Simulation summary

r²SCAN predicts that Cu3Sc2InO6 in C2/m has a mean electron effective mass of 0.75 m_e. r²SCAN gives Pb6S5Te in P2/m (remark: doubtful) a mean electron effective mass of 0.17 m_e. TASK predicts that a 2D sheet of ordered GaSe0.5S0.5 in Pm (1 layer) (remark: doubtful) has a mean electron effective mass of 0.62 m_e. TASK predicts that RbIn4I5 in I4/m has a mean electron effective mass of 0.45 m_e. r2SCAN+D3(BJ)-ATM predicts that Ba4N2HBr in R-3m has a mean electron effective mass of 0.73 m_e. GGA-PBEsol gives GaAlBAs3 in Pm a mean electron effective mass of 0.29 m_e. SG4 predicts that FrICl2 in R-3m has a mean electron effective mass of 0.77 m_e. r2SCAN+D3(BJ) predicts that a 2D sheet of ZrTeHI in R3m (1 layer) has a mean electron effective mass of 1.26 m_e. rev-vdW-DF2 predicts that Sc8Se6Te3S3 in P2/m (remark: doubtful) has a mean electron effective mass of 0.52 m_e. TASK predicts that beta-trisilicon tetranitride has a mean electron effective mass of 0.49 m_e. Measurements on Si3N4 (amorphous) find an electron mass of 0.5 m_e (film, approximate value). r²SCAN predicts that Mg2AlGa3Te8 in C2 has a mean electron effective mass of 0.48 m_e. r²SCAN predicts that Ca3PBrCl2 in P4/mmm has a mean electron effective mass of 0.42 m_e. r²SCAN gives V2OF4 in C2/c (remark: doubtful) a mean electron effective mass of 4.63 m_e. r2SCAN+SOC gives InGaAl3Sb5 in R3m (remark: doubtful: the gap is so narrow that the bands may be inverted) a mean electron effective mass of 0.06 m_e. GGA-PBEsol predicts that HfSnS4 in P21/m has a mean electron effective mass of 0.79 m_e. GGA-PBEsol gives LiBa3SrBi3O12 in R-3m a mean electron effective mass of 0.27 m_e.